Calculated properties

Within PBEsol, a neutral Sb vacancy (6-fold site) in ordered Sb₂S₁.₅Te₁.₅ (space group P-1) (calculated in a cell of 30 atoms) is found to have a computed HOMO-LUMO gap of 0.000 eV. A substitutional N impurity at the O site (2-fold site) in K₂Pb₂Si₂O₇ (space group P-3) (1 out of 14) was studied in PBE+D3(BJ), where its computed HOMO-LUMO gap equals 0.000 eV. Within RPBE+D3, InGa3Te2Se2 (space group P3m1) is found to have a computed HOMO-LUMO gap of 0.024 eV. Within PBE0, a neutral Ge vacancy in Ge₃N₄ (space group I-43d) (calculated in a cell of 28 atoms) is found to have a computed HOMO-LUMO gap of 2.340 eV, a total spin magnetic moment of the cell of 4 μ_B and a maximum local spin moment of 0.572 μ_B. Within HSE06, a substitutional As impurity at the S site (site 7 of 7) in ordered SnS₁.₇₅Se₀.₂₅ (space group Pm) (1 out of 14) is found to have a computed HOMO-LUMO gap of 0.000 eV and a maximum local spin moment of 0.283 μ_B. Within PBE, a substitutional Si impurity at the In site in ordered In₀.₅Al₀.₅P₀.₅Sb₀.₅ (space group Pmm2) (1 out of 8) is found to have a computed HOMO-LUMO gap of 0.000 eV. Within HSEsol, N substituting for O (site 2 of 2) in ScCu2InO4 (space group P-3m1) (25% N) is found to have a computed HOMO-LUMO gap of 0.000 eV. A substitutional Pb impurity at the Ga site (site 1 of 2) in InGa₄AlP₆ (space group R3) (1 out of 8) was studied in PBE0, where its computed HOMO-LUMO gap equals 0.672 eV and its maximum local spin moment equals 0.130 μ_B. Within LDA, ordered In₀.₄Ga₀.₆Sb (space group Imm2) is found to have a computed HOMO-LUMO gap of 0.000 eV. Within HSE06, a neutral Sb vacancy (site 4 of 4) in Al₃AsSb₂ (space group P3m1) (calculated in a cell of 36 atoms) is found to have a computed HOMO-LUMO gap of 0.000 eV, a total spin magnetic moment of the cell of 1 μ_B and a maximum local spin moment of 0.067 μ_B. A neutral In vacancy (site 1 of 5) in In₅AlN₆ (space group P3m1) (calculated in a cell of 36 atoms) was studied in PBE, where its computed HOMO-LUMO gap equals 0.000 eV. Within SCAN, a substitutional Al impurity at the Si site (site 7 of 7) in ordered Sn₀.₁₂₅Si₀.₈₇₅ (space group R3m) (14.3% Al doping) is found to have a computed HOMO-LUMO gap of 0.000 eV. Within LDA, Cl substituting for Te (3-fold site) in PbSb2Te4 (space group R-3m) (1 in 16) is found to have a computed HOMO-LUMO gap of 0.000 eV. A substitutional C impurity at the N site (next to 3 Ga and 3 In) in GaAlInN₃ (space group P3m1) (16.7% C doping) was studied in WC, where its computed HOMO-LUMO gap equals 0.000 eV. In₃As₂Sb (space group P3m1) was studied in revTPSS, where its computed HOMO-LUMO gap equals 0.000 eV. Al₂NP (space group P3m1) (-0.5% biaxial strain in the (0001) plane, indexed on the ordered cell) was studied in mBJ, where its computed HOMO-LUMO gap equals 0.183 eV.